Q: What does HSE06 give for Hg2MgCd5Te8 (Pm) (remark: doubtful: it includes the strain energy of another functional's geometry)?
A: The alloy formation enthalpy from the R3m parent compounds HgCd₃Te₄ and HgMg₃Te₄ is 0.640 meV atom⁻¹.

Task: estimate the HSE06 result for CdMg₂HgTe₄ (Cm, #8) (remark: doubtful: it includes the strain energy of another functional's geometry).
Answer: alloy formation enthalpy from the R3m parent compounds HgCd₃Te₄ and HgMg₃Te₄ 1.146 meV atom⁻¹